First-principles data

Formula, Symmetry, Theory, Mass per unit volume [g/cm^3], Energy relative to the most stable decomposition products [meV/atom], Cohesive energy per atom [eV atom⁻¹], DOS at the Fermi level [per eV per atom]
Li8GdAg, P4/mmm, DFT-r2SCAN, 2.50, 32, 1.97, 0.51